Computed values

CHC(O)O* → CC(O)O* + H* on Ir(100) was studied in optB88-vdW//rev-vdW-DF2 (remark: the same calculation in rev-vdW-DF2 missed its lab check), where its activation barrier from the adsorbed reactant equals 1.10 eV.

Within optB88-vdW//rev-vdW-DF2, the reaction Cu(acac)2* → Cu(CH3C(O)CHC(CH2)O)(acac)* + H* on Al/Cu-terminated θ-CuAl2(101) (acac: acetylacetonate) (remark: the same calculation in rev-vdW-DF2 missed its lab check; it probably has a faster way to split) is found to have an activation barrier from the adsorbed reactant of 0.79 eV and an energy of the transition state relative to the gas-phase reactant of -3.95 eV.

(CH₃)₃CNH₂* dissociating to CH₃C(CH₂)(CH₃)NH₂* + H* on Ru(0001) at 3.1 Me-amd/nm² (1.59 nm² cell, Me-amd: N,N'-dimethylacetamidinate) was studied in rev-vdW-DF2 (remark: this method missed its lab check on clean surfaces' barriers), where its activation barrier from the adsorbed reactant equals 1.14 eV and its energy of the transition state relative to the gas-phase reactant equals 0.77 eV.

the reaction Ru(chd)(CO)3* → Ru(cyclo[CH2CHCHCHCHCH])(CO)3* + H* on Al-terminated RuAl(100) precovered with 6.2 CH3 per nm² (1.61 nm² cell, chd: 1,3-cyclohexadiene) was studied in RPBE//rev-vdW-DF2 (remark: the barrier may be too high, as the path starts above the reactants' lowest state; the reactant is unbound in this method, so this means little), where its activation barrier from the adsorbed reactant equals 4.42 eV.

Within rev-vdW-DF2, the reaction Mo(C6H6)(CO)3* → Mo(cyclo[CCHCHCHCHCH])(CO)3* + H* on Mo(110) precovered with 11.4 H per nm² (1.75 nm² surface supercell) (remark: this method missed its lab check on clean surfaces' barriers; the barrier may be too high, as the path starts above the reactants' lowest state) is found to have an activation barrier from the adsorbed reactant of 2.34 eV and an energy of the transition state relative to the gas-phase reactant of -2.19 eV.

the reaction SiH3Cl* → SiH2Cl* + H* on Si-terminated C54-TiSi2(111) precovered with 3.9 (Cp) per nm² (1.82 nm² surface supercell) was studied in r2SCAN+rVV10//rev-vdW-DF2 (remark: the same calculation in rev-vdW-DF2 missed its lab check on clean surfaces' barriers; the layer has a lower arrangement that the search missed; the barrier may be too high, as the path starts above the reactants' lowest state; the path may rise further; only an estimate, as no saddle converged), where its activation barrier from the adsorbed reactant equals 1.12 eV and its energy of the transition state relative to the gas-phase reactant equals 0.70 eV.

the reaction AlH3(N(CH3)3)* → AlH3* + N(CH3)3* on Rh(111) precovered with 1.9 acac per nm² (1.57 nm² cell, acac: acetylacetonate) was studied in optB88-vdW//rev-vdW-DF2 (remark: the same calculation in rev-vdW-DF2 missed its lab check on clean surfaces' barriers; it may split as it lands; the barrier may be too high, as the path starts above the reactants' lowest state; only an estimate, as no saddle converged), where its activation barrier from the adsorbed reactant equals 2.27 eV.

the reaction NiCp(NO)* → Ni(cyclo[CCHCHCHCH])(NO)* + H* on Al/Ni-terminated NiAl(110) precovered with 22.4 Ni per nm² (0.94 nm² cell) was studied in r2SCAN+rVV10//rev-vdW-DF2 (remark: the same calculation in rev-vdW-DF2 missed its lab check on clean surfaces' barriers; the surface itself rearranges; may include the slab's own magnetism; the layer rearranges into a higher form than its reference, and a lower one may exist; an adsorbed state may be short-lived), where its activation barrier from the adsorbed reactant equals 0.95 eV.